Calculated properties

1. In2ZrSi3O9 (P6_3/m, hexagonal): a calculation of effective masses (r2SCAN on HSE06's structure, without spin-orbit coupling) lowest hole effective mass in any crystal direction 1.24 mₑ, mh* along the heaviest direction 1.24 mₑ, splitting between the top two valence bands at the VBM 0.40 eV, closest approach in energy of the next band to the lowest conduction band in the vicinity of the CBM 0.29 eV, smallest energy separation to the next band among states near the valence band maximum 0.20 eV, absolute CBM offset between spin channels 0.00 eV
2. CaGeN2 (P2_12_12_1, orthorhombic): a calculation of effective masses (r2SCAN on LDA's structure, without spin-orbit coupling) lowest hole effective mass in any crystal direction 0.72 mₑ, mh* along the heaviest direction 3.25 mₑ, valence-band DOS effective mass 1.77 mₑ, splitting between the top two valence bands at the VBM 0.28 eV, smallest energy separation to the next band among states near the valence band maximum 0.22 eV
3. LiBeP (P4/nmm, tetragonal): a calculation of effective masses (r2SCAN on HSE06's structure, without spin-orbit coupling) lowest hole effective mass in any crystal direction 0.30 mₑ, mh* along the heaviest direction 0.96 mₑ, splitting between the top two valence bands at the VBM 0.65 eV, closest approach in energy of the next band to the lowest conduction band in the vicinity of the CBM 1.20 eV, smallest energy separation to the next band among states near the valence band maximum 0.00 eV, average effective mass of the heavier carrier (r2SCAN) 0.39 mₑ
4. Li11Hf10O12N9 (Immm): a calculation of effective masses (r2SCAN on HSE06's structure, without spin-orbit coupling) lowest hole effective mass in any crystal direction 0.24 mₑ, mh* along the heaviest direction 6.92 mₑ, splitting between the top two valence bands at the VBM 0.03 eV, closest approach in energy of the next band to the lowest conduction band in the vicinity of the CBM 0.42 eV, smallest energy separation to the next band among states near the valence band maximum 0.01 eV, absolute CBM offset between spin channels 0.00 eV
5. Te2IBr (C2/m, monoclinic): a calculation of effective masses (r2SCAN on HSE06+D3's structure, without spin-orbit coupling) lowest hole effective mass in any crystal direction 0.96 mₑ, mh* along the heaviest direction 1.67 mₑ, splitting between the top two valence bands at the VBM 0.56 eV, closest approach in energy of the next band to the lowest conduction band in the vicinity of the CBM 0.12 eV, smallest energy separation to the next band among states near the valence band maximum 0.32 eV, average effective mass of the heavier carrier (r2SCAN) 1.20 mₑ
6. chalcopyrite MgGeAs2: a calculation of effective masses (r2SCAN on HSE06's structure, without spin-orbit coupling) lowest hole effective mass in any crystal direction 0.24 mₑ, mh* along the heaviest direction 0.52 mₑ, splitting between the top two valence bands at the VBM 0.21 eV, closest approach in energy of the next band to the lowest conduction band in the vicinity of the CBM 0.37 eV, smallest energy separation to the next band among states near the valence band maximum 0.13 eV, average effective mass of the heavier carrier (r2SCAN) 0.38 mₑ
7. KNa2BN2 (I4/mmm): a calculation of effective masses (r2SCAN on HSE06's structure, without spin-orbit coupling) lowest hole effective mass in any crystal direction 2.66 mₑ, mh* along the heaviest direction 2.86 mₑ, splitting between the top two valence bands at the VBM 0.33 eV, smallest r²SCAN direct gap between the first and second conduction bands near the band edge 2.33 eV, smallest energy separation to the next band among states near the valence band maximum 0.00 eV
8. Ga2O3 (P-3m1, trigonal): a calculation of effective masses (r2SCAN on HSE06's structure, without spin-orbit coupling) lowest hole effective mass in any crystal direction 0.98 mₑ, mh* along the heaviest direction 9.33 mₑ, splitting between the top two valence bands at the VBM 0.63 eV, smallest r²SCAN direct gap between the first and second conduction bands near the band edge 2.86 eV, smallest energy separation to the next band among states near the valence band maximum 0.36 eV
9. SrGa2N2 (R-3m): a calculation of effective masses (r2SCAN on HSE06's structure, without spin-orbit coupling) lowest hole effective mass in any crystal direction 0.13 mₑ, mh* along the heaviest direction 1.21 mₑ, splitting between the top two valence bands at the VBM 1.33 eV, closest approach in energy of the next band to the lowest conduction band in the vicinity of the CBM 1.69 eV, smallest energy separation to the next band among states near the valence band maximum 1.23 eV
10. LiMgInTeO6 (R3, rhombohedral): a calculation of effective masses (r2SCAN on HSE06's structure, without spin-orbit coupling) lowest hole effective mass in any crystal direction 4.68 mₑ, mh* along the heaviest direction 8.95 mₑ, splitting between the top two valence bands at the VBM 0.13 eV, smallest r²SCAN direct gap between the first and second conduction bands near the band edge 4.37 eV, smallest energy separation to the next band among states near the valence band maximum 0.00 eV
11. beta-InGaO3: a calculation of effective masses (r2SCAN on HSE06's structure, without spin-orbit coupling) lowest hole effective mass in any crystal direction 1.56 mₑ, mh* along the heaviest direction 24.3 mₑ, splitting between the top two valence bands at the VBM 0.34 eV, closest approach in energy of the next band to the lowest conduction band in the vicinity of the CBM 3.74 eV, smallest energy separation to the next band among states near the valence band maximum 0.10 eV, absolute CBM offset between spin channels 0.00 eV
12. Ba2CdWO6 (R-3, rhombohedral): a calculation of effective masses (r2SCAN on HSE06's structure, without spin-orbit coupling) lowest hole effective mass in any crystal direction 0.91 mₑ, mh* along the heaviest direction 1.01 mₑ, splitting between the top two valence bands at the VBM 0.32 eV, closest approach in energy of the next band to the lowest conduction band in the vicinity of the CBM 0.45 eV, smallest energy separation to the next band among states near the valence band maximum 0.00 eV
13. Ba2OTe (P4/nmm): r2SCAN+rVV10 lowest hole effective mass in any crystal direction 0.37 mₑ, mh* along the heaviest direction 5.59 mₑ, valence-band DOS effective mass 3.00 mₑ, splitting between the top two valence bands at the VBM 0.08 eV, smallest energy separation to the next band among states near the valence band maximum 0.00 eV, splitting between the spin-up and spin-down valence band maxima 0.00 eV
14. Ba2HgWO6 (Fm-3m, cubic): a calculation of effective masses (r2SCAN on HSE06's structure, without spin-orbit coupling) lowest hole effective mass in any crystal direction 0.64 mₑ, mh* along the heaviest direction 0.64 mₑ, splitting between the top two valence bands at the VBM 0.00 eV, closest approach in energy of the next band to the lowest conduction band in the vicinity of the CBM 0.32 eV, smallest energy separation to the next band among states near the valence band maximum 0.00 eV, average effective mass of the heavier carrier (r2SCAN) 0.64 mₑ
15. YSnSbO6 (P4_2nm, tetragonal): a calculation of effective masses (r2SCAN on HSE06's structure, without spin-orbit coupling) lowest hole effective mass in any crystal direction 2.19 mₑ, mh* along the heaviest direction 2.25 mₑ, splitting between the top two valence bands at the VBM 0.52 eV, closest approach in energy of the next band to the lowest conduction band in the vicinity of the CBM 1.70 eV, smallest energy separation to the next band among states near the valence band maximum 0.20 eV, absolute CBM offset between spin channels 0.00 eV
16. BiGaTeO6 (P-31c, trigonal): a calculation of effective masses (r2SCAN on HSE06's structure, without spin-orbit coupling) lowest hole effective mass in any crystal direction 0.49 mₑ, mh* along the heaviest direction 0.79 mₑ, splitting between the top two valence bands at the VBM 1.33 eV, closest approach in energy of the next band to the lowest conduction band in the vicinity of the CBM 1.03 eV, smallest energy separation to the next band among states near the valence band maximum 1.10 eV, absolute CBM offset between spin channels 0.00 eV
17. MoO3-II (P21/m): r2SCAN+D4 lowest hole effective mass in any crystal direction 0.92 mₑ, splitting between the top two valence bands at the VBM 0.00 eV, avg. intralayer electron eff. mass 0.72 mₑ
18. SbSCl (Pnma, orthorhombic): a calculation of effective masses (r2SCAN on HSE06+D3's structure, without spin-orbit coupling) lowest hole effective mass in any crystal direction 0.45 mₑ, mh* along the heaviest direction 1.17 mₑ, splitting between the top two valence bands at the VBM 0.72 eV, closest approach in energy of the next band to the lowest conduction band in the vicinity of the CBM 0.29 eV, smallest energy separation to the next band among states near the valence band maximum 0.46 eV, limited conduction-band density-of-states mass md from r²SCAN 1.22 mₑ
19. cubic perovskite BaSiO3 (Pm-3m): a calculation of effective masses (r2SCAN on HSE06's structure, without spin-orbit coupling) lowest hole effective mass in any crystal direction 1.57 mₑ, mh* along the heaviest direction 1.57 mₑ, splitting between the top two valence bands at the VBM 0.00 eV, closest approach in energy of the next band to the lowest conduction band in the vicinity of the CBM 3.75 eV, smallest energy separation to the next band among states near the valence band maximum 0.00 eV